Simulation summary

- clean monoclinic ZrO2(-111) surface, C atom (in C4H9S; bonded to 2 H and 2 C; 2.7 Å above the adsorbate-free surface's top heavy atom) of reacted BuSH (split into C4H9S (on Zr) and H (on O)), surface coverage 0.75 nm⁻²: r2SCAN ΔSCF on r2SCAN+rVV10 geometries (remark: its lab check passed, but had no case like this; other products may be lower) C 1s BE (vs. E_vac of the adsorbate-free surface, one-point calibration to experiment) 289.71 eV
- clean monoclinic HfO2(-111) surface, C atom (bonded to O and W; one of 5 alike) of intact adsorbed W(CO)6, surface coverage 0.76 nm⁻²: PBEsol ΔSCF on r2SCAN+rVV10 geometries (remark: its lab check passed, but had no case like this) C 1s BE (vs. E_vac of the adsorbate-free surface, one-point calibration to experiment) 292.13 eV
- a-Al2O3 with F coverage of 7.2 nm⁻², C atom (bonded to 2 H, C and Ga; one of 2 alike) of intact adsorbed GaEt3, surface coverage 0.90 nm⁻²: r2SCAN ΔSCF on r2SCAN+rVV10 geometries (remark: its lab check passed, but had no case like this; one small patch, and a learned potential made the glass; the surface is metastable, as it has a lower form; a bond of the surface opens) C 1s BE (vs. E_vac of the adsorbate-free surface, one-point calibration to experiment) 289.88 eV
- silanol-terminated SiO2 (α-cristobalite, (101) face) with 4.9 single ≡Si–OH sites per nm², C atom (bonded to H and 2 C; one of 3 alike) of intact adsorbed Sc(MeCp)3, surface coverage 0.61 nm⁻²: r2SCAN ΔSCF on r2SCAN+rVV10 geometries (remark: its lab check passed, but had no case like this; partly dissociated, with a bond stretched by over 18%) C 1s BE (vs. E_vac of the adsorbate-free surface, one-point calibration to experiment) 288.37 eV
- clean TiN(100), C atom (in C2H5; bonded to 3 H and C) of the adsorbed product of the step ZnEt2 → ZnEt* + Et*, surface coverage 0.86 nm⁻²: PBEsol ΔSCF on r2SCAN+rVV10 geometries (remark: its lab check passed, but had no case like this; the product may have lower forms) C 1s core-level binding energy relative to EF (calibrated against one experimental peak) 284.85 eV
- clean (0001) surface of β-Si3N4, C atom (in C2H5; bonded to 2 H and C, and to Si of the surface) of reacted C2H6 (split into C2H5 (on Si) and H (on N)), surface coverage 0.67 nm⁻²: PBEsol ΔSCF on r2SCAN+rVV10 geometries (remark: its lab check passed, but had no case like this; the surface is metastable, as it has a lower form; other products may be lower) C 1s BE (vs. E_vac of the adsorbate-free surface, one-point calibration to experiment) 289.27 eV
- clean Mo(110) surface, C atom (bonded to 3 H and C, and to Mo of the surface) of intact adsorbed Ta(NtBu)(NEt2)3, surface coverage 0.65 nm⁻²: r2SCAN ΔSCF on r2SCAN+rVV10 geometries (remark: its lab check passed, but had no case like this) C 1s core-level binding energy relative to EF (calibrated against one experimental peak) 284.58 eV
- (OH + H)/Si(100)-(2×1) (one pair per dimer, all OH on one side of the row), C atom (in a molecule with no bond to the surface; bonded to 2 O and C) of intact adsorbed CF3COOH, surface coverage 0.85 nm⁻²: PBEsol ΔSCF on r2SCAN+rVV10 geometries (remark: the surface is metastable, as it has a lower form; at best metastable, as a reacted form is lower; less sure, as electrons probably drifted into a level that the hole pulls down; a charge-transfer final state, so the main line may lie higher) C 1s BE (vs. E_vac of the adsorbate-free surface, one-point calibration to experiment) 292.98 eV
- H-covered Ru(0001) (θ = 1 ML, fcc sites), C atom (in C8H21HfO4; bonded to 3 H and C; C-C 1.51 Å) of reacted Hf(OEt)4 (turned into C8H21HfO4 (with H from the slab, on Ru)), surface coverage 0.63 nm⁻²: r2SCAN ΔSCF on r2SCAN+rVV10 geometries (remark: its lab check passed, but had no case like this; other products may be lower; the hole is probably overscreened in this small cell) C 1s core-level binding energy relative to EF (calibrated against one experimental peak) 285.35 eV
- adsorbate-free Ge(100) with buckled Ge-Ge dimers in a p(2×2) arrangement, C atom (in CH3; bonded to 3 H, and to Ge of the surface) of the adsorbed product of the step InMe3 → InMe2* + Me*, surface coverage 0.78 nm⁻²: PBEsol ΔSCF on r2SCAN+rVV10 geometries (remark: its lab check passed, but had no case like this; the product may have lower forms) C 1s BE (vs. E_vac of the adsorbate-free surface, one-point calibration to experiment) 288.61 eV